Calculated properties

At the r²SCAN level, Sr2LaZn (space group P4mm) shows a volume-normalised absorption cross-section of a small spherical particle in water over 400–700 nm of 36 μm²/μm³ and a volume-normalised absorption cross-section of a small spherical particle in water over 700–1350 nm of 5.7 μm²/μm³.
According to r²SCAN, PdMg2La (space group Cmcm) has a volume-normalised absorption cross-section of a small spherical particle in water over 400–700 nm of 22 μm²/μm³ and a volume-normalised absorption cross-section of a small spherical particle in water over 700–1350 nm of 5.1 μm²/μm³.
According to r²SCAN, MgAu2ZnGa (space group P3m1) has a volume-normalised absorption cross-section of a small spherical particle in water over 400–700 nm of 11 μm²/μm³ and a volume-normalised absorption cross-section of a small spherical particle in water over 700–1350 nm of 6.8 μm²/μm³.
According to r²SCAN, HoIrSi3 (space group I4mm) has a volume-normalised absorption cross-section of a small spherical particle in water over 400–700 nm of 11 μm²/μm³ and a volume-normalised absorption cross-section of a small spherical particle in water over 700–1350 nm of 4.7 μm²/μm³.
At the r²SCAN level, In2Mg3Li3 (space group R3m) shows a volume-normalised absorption cross-section of a small spherical particle in water over 400–700 nm of 6.6 μm²/μm³ and a volume-normalised absorption cross-section of a small spherical particle in water over 700–1350 nm of 6.8 μm²/μm³.
According to r²SCAN, SnAuNb4B2 (space group P-6m2) has a volume-normalised absorption cross-section of a small spherical particle in water over 400–700 nm of 11 μm²/μm³ and a volume-normalised absorption cross-section of a small spherical particle in water over 700–1350 nm of 5.4 μm²/μm³.
According to r²SCAN, VNi4Pt3 (space group I4/mmm) has a volume-normalised absorption cross-section of a small spherical particle in water over 400–700 nm of 10 μm²/μm³ and a volume-normalised absorption cross-section of a small spherical particle in water over 700–1350 nm of 2.6 μm²/μm³.
According to r²SCAN, BaF (space group R-3m) has a volume-normalised absorption cross-section of a small spherical particle in water over 400–700 nm of 54 μm²/μm³ and a volume-normalised absorption cross-section of a small spherical particle in water over 700–1350 nm of 14 μm²/μm³.
At the r²SCAN level, ZnMn2Cr (space group Fm-3m) shows a volume-normalised absorption cross-section of a small spherical particle in water over 400–700 nm of 16 μm²/μm³ and a volume-normalised absorption cross-section of a small spherical particle in water over 700–1350 nm of 7.7 μm²/μm³.
At the r²SCAN level, CrCo3 (space group Pmmn) shows a volume-normalised absorption cross-section of a small spherical particle in water over 400–700 nm of 9.5 μm²/μm³ and a volume-normalised absorption cross-section of a small spherical particle in water over 700–1350 nm of 2.8 μm²/μm³.
At the r²SCAN level, Pd2Mg2La (space group I4/mmm) shows a volume-normalised absorption cross-section of a small spherical particle in water over 400–700 nm of 27 μm²/μm³ and a volume-normalised absorption cross-section of a small spherical particle in water over 700–1350 nm of 4.4 μm²/μm³.
According to r²SCAN, Ho5Rh3 (space group P63/mcm) has a volume-normalised absorption cross-section of a small spherical particle in water over 400–700 nm of 15 μm²/μm³ and a volume-normalised absorption cross-section of a small spherical particle in water over 700–1350 nm of 4.8 μm²/μm³.
At the r²SCAN level, Cu5Mg3 (space group P4/mmm) shows a volume-normalised absorption cross-section of a small spherical particle in water over 400–700 nm of 23 μm²/μm³ and a volume-normalised absorption cross-section of a small spherical particle in water over 700–1350 nm of 1.4 μm²/μm³.
At the r²SCAN level, In2Zn2Ca2Sr (space group R-3m) shows a volume-normalised absorption cross-section of a small spherical particle in water over 400–700 nm of 20 μm²/μm³ and a volume-normalised absorption cross-section of a small spherical particle in water over 700–1350 nm of 3.8 μm²/μm³.
At the r²SCAN level, InCoLa3 (space group P63/mmc) shows a volume-normalised absorption cross-section of a small spherical particle in water over 400–700 nm of 15 μm²/μm³ and a volume-normalised absorption cross-section of a small spherical particle in water over 700–1350 nm of 4.1 μm²/μm³.
According to r²SCAN, GaMg3Ba (space group P21/m) has a volume-normalised absorption cross-section of a small spherical particle in water over 400–700 nm of 14 μm²/μm³ and a volume-normalised absorption cross-section of a small spherical particle in water over 700–1350 nm of 5.2 μm²/μm³.